First-principles data

Formula & Space group & Theory & Remark & Formation enthalpy [eV/atom] \\
\hline
BaCaPd$_{2}$Al$_{4}$ & Amm2, #38 & r2SCAN+SOC & - & -0.63 \\
RuPt$_{2}$ & P-3m1, #164 & DFT (PBEsol) & - & 0.02 \\
MgBeZn$_{4}$Se$_{6}$ & P3m1, #156 & DFT (r2SCAN) & - & -0.93 \\
Zr$_{2}$GeN & P6$_{3}$/mmc, #194 & DFT (PBEsol) & - & -1.33 \\
Na$_{3}$TaS$_{4}$ & P-43m, #215 & DFT (PBEsol) & - & -1.07 \\
CaFe2SiP & I4mm & RPA@r2SCAN & - & -0.56 \\
Cs$_{2}$Rb$_{6}$TeSe$_{3}$ & Fmm2, #42 & DFT (r2SCAN) & - & -1.25 \\
Ba5Sb2OTe & P4/mmm & SevenNet-0 (machine-learned potential) & - & -1.60 \\
Zr2GaBi3 & P-4m2 & r2SCAN+rVV10 & - & -0.42 \\
YNaO$_{2}$ & C2/m, #12 & r2SCAN+D3(BJ)-ATM & - & -3.09 \\
Hf4Nb4MgIn & Cmmm & mBEEF & doubtful: it includes the strain energy of another functional's geometry & -0.08 \\
YTaSb & P4/nmm & r2SCAN+SOC & - & -0.67 \\